formula; space group; functional; remark; mixing energy relative to Nb2CSe2 and Ta2CSe2 in the R-3m structure [meV per atom]
TaNbCSe2; Cm; LDA; doubtful: it includes the strain energy of another functional's geometry; -2.677